Compound	System	Theory	Remark	Film energy relative to the polar orthorhombic phase (Pca2_1) film [meV per formula unit]
monoclinic (P21/c) HfO2	clamped to the polar phase's (101) plane at -2% biaxial strain, in its own lowest orientation	HSE06 on r²SCAN+rVV10 geometries	not checked against measurements; the monoclinic phase is strongly distorted	-15.9